{"formula": "pristine TiN(100)", "case": "surface Ti atom (bonded to 5 N, and to O of the adsorbate; 0.1 Å below the adsorbate-free surface's top heavy atom; one of 4 alike) beside the adsorbed product of the step CCTBA → CO* + C11H10Co2O5* (CCTBA dissociates at its Co-C bond), coverage 0.86 per nm²", "xc": "RPBE ΔSCF on r2SCAN+rVV10 geometries", "remark": "its lab check passed, but had no case like this; its calibration, in a metal, may not carry over; the product may have lower forms", "EB(Ti 2p3/2) (EF = 0, calibrated to one experimental line) [eV]": 454.99}